Q: What does HSE06 hybrid DFT give for substitutional Mg in diamond cubic Si (Fd-3m) (charge -1, spin 1/2, about C3v symmetry, nucleus: Mg with 4 Si at 2.49 to 2.66 Å, part of the defect, 2.66 Å from the atom with the most spin)?
A: The ²⁵Mg quadrupolar coupling constant CQ is 14.8 MHz, the asymmetry parameter of the electric-field-gradient (EFG) tensor is 0.00, the atomic spin population (Voronoi partitioning) is 0.113 electrons, the net s-electron spin within the atom's projector augmented-wave sphere is -0.001 electrons, the p-orbital spin population in the atom's PAW sphere is 0.017 electrons and the d-orbital spin population in the atom's PAW sphere is 0.004 electrons.

Q: What does r2SCAN on HSE06 geometries give for an oxygen divacancy in cubic MgO (Fm-3m) (charge +1, spin 1/2, about D2h symmetry, nucleus: Mg with 4 O at 2.05 to 2.11 Å, 3.03 Å from the atom with the most spin, mean of 2 alike)?
A: The ²⁵Mg quadrupolar coupling constant CQ is 4.51 MHz and the atomic spin population (Voronoi partitioning) is 0.039 electrons.